First-principles data

With r2SCAN, we obtain for neutral V(S) in Al4As4CdS [R3m, rhombohedral] (μ_S at the S-rich limit) an energy of formation of 3.21 eV.